{"compound": "MgPdTeO6", "space_group": "P42nm", "method": "r2SCAN", "calculated smallest direct gap [eV]": 0.84}
{"compound": "Cr2ZrTe4", "space_group": "C2/m", "method": "r2SCAN+rVV10", "average volume per atom [Å³/atom]": 26.3}